DFT results

MgGa₂S₄ (magnesium thiogallate) (I-4); DFT-r2SCAN; electron Frohlich coupling 0.766; electron polaron binding 33 meV; electron polaron mass 0.34 m_e; hole Frohlich coupling 1.70; hole polaron binding 75 meV; mean longitudinal polar phonon 43 meV
Cu2GeTe3 (Imm2); PBEsol + spin-orbit coupling; electron phonon coupling lambda 0.15; three lowest branches share of lambda 38 %; superconducting temperature 0.00 K; superconducting temperature anisotropic 0.00 K; Sommerfeld coefficient with phonon enhancement 2.4 mJ/(K² mol of formula units); states of both spins at Fermi level 0.15 per eV per atom
Sn₂SeS (Pmn2₁); r2SCAN + spin-orbit coupling (remark: The undoped crystal's own electrons and holes change the coefficient by 10 μV/K or more up to 10¹⁸ per cm³ at 900 K, and the second set's often at heavier doping and lower temperature too. Those values hang on the gap, and on giving electrons and holes the same relaxation time. r2SCAN usually makes a gap too narrow. HSE06 gives these bands a gap of 1.01 eV); undoped conductivity over relaxation time (a, 600 K) 0.0027 ×10¹⁸ per Ω m s; undoped conductivity over relaxation time (a, 900 K) 0.073 ×10¹⁸ per Ω m s; undoped conductivity over relaxation time (b, 600 K) 0.00078 ×10¹⁸ per Ω m s; undoped conductivity over relaxation time (b, 900 K) 0.032 ×10¹⁸ per Ω m s; undoped conductivity over relaxation time (c, 600 K) 0.0021 ×10¹⁸ per Ω m s; undoped conductivity over relaxation time (c, 900 K) 0.056 ×10¹⁸ per Ω m s
litidionite (CuNaKSi₄O₁₀); DFT-r2SCAN; mean phonon frequency (K) 123 cm-1; mean phonon frequency (Na) 162 cm-1; mean phonon frequency (Cu) 202 cm-1; mean phonon frequency (Si) 599 cm-1; mean phonon frequency (O) 511 cm-1